Computed values

formula & case & theory & remark & result \\
\hline
In-substituted Si3Ge (P-4m2, 1.56% of Ge atoms replaced, dopant density 1.9×10²⁰ cm⁻³) & ordered alloy phase, periodic dopants in the neutral charge state, undoped r2SCAN lattice vectors, spin-orbit effects omitted & r²SCAN & not checked against measurements & retained spectral weight (unfolded band, Fermi surface) 67 %; indium admixture in the band at the Fermi energy 5.1 %; projected weight of the undoped band on the atom to be replaced, at the Fermi surface 0.6 % \\
2H-MoSe2 (P63/mmc) with Re on 3.12% of the Mo sites (5.0×10²⁰ cm⁻³) & bulk layered crystal, periodic array of neutral dopants, at the undoped r2SCAN+rVV10 lattice, no spin-orbit coupling & LAK on r²SCAN+rVV10 geometries & not checked against measurements & retained spectral weight (unfolded band, Fermi surface) 84 %; rhenium admixture in the band at the Fermi energy 6.8 %; projected weight of the undoped band on the atom to be replaced, at the Fermi surface 2.4 % \\